Q: What does DFT-HSE06 give for an interstitial Mo atom (Mo<sub>i</sub>) in sapphire (Al<sub>2</sub>O<sub>3</sub>) (N↑ − N↓ equivalent to 3 μB at q = +3 and 2 μB at q = +2) (remark: the same atoms are lower as another defect; such values missed their lab check)?
A: The relaxation energy in charge state +3, from the equilibrium geometry of charge state +2 is 1.35 eV, the Huang–Rhys factor on the q = +3 potential energy surface, starting from the q = +2 structure is 20, the effective phonon energy ħΩ in charge state +3, along the +3/+2 configuration coordinate is 57 meV, the relaxation energy in charge state +2, from the equilibrium geometry of charge state +3 is 1.39 eV, the Huang–Rhys factor on the q = +2 potential energy surface, starting from the q = +3 structure is 20 and the effective phonon energy ħΩ in charge state +2, along the +3/+2 configuration coordinate is 61 meV.

Q: What does DFT-HSE06 give for the complex formed by C at the O position and As at the Si position (CO–AsSi) in α-quartz SiO<sub>2</sub> (N↑ − N↓ equivalent to 1 μB at q = 0 and 0 μB at q = -1) (remark: it has rearranged away from the named sites; such values missed their lab check)?
A: The relaxation energy in charge state 0, from the equilibrium geometry of charge state -1 is 1.22 eV, the Huang–Rhys factor on the q = 0 potential energy surface, starting from the q = -1 structure is 28, the effective phonon energy ħΩ in charge state 0, along the 0/-1 configuration coordinate is 34 meV, the relaxation energy in charge state -1, from the equilibrium geometry of charge state 0 is 1.23 eV, the Huang–Rhys factor on the q = -1 potential energy surface, starting from the q = 0 structure is 27 and the effective phonon energy ħΩ in charge state -1, along the 0/-1 configuration coordinate is 36 meV.

Q: What does DFT-HSE06 give for Ga at the Si position (GaSi) in 3C-SiC (N↑ − N↓ equivalent to 1 μB at q = 0 and 0 μB at q = -1) (remark: from an extrapolated curve; such values missed their lab check)?
A: The relaxation energy in charge state 0, from the equilibrium geometry of charge state -1 is 0.23 eV and the Huang–Rhys factor on the q = 0 potential energy surface, starting from the q = -1 structure is 4.2.

Task: estimate the r2SCAN with HSE06 band edges result for an interstitial N atom (N<sub>i</sub>) in Si (remark: a lower state may be missing; unreliable, as a larger cell changes the relaxation energy greatly).
Answer: Franck–Condon shift for electron capture at charge +1 0.30 eV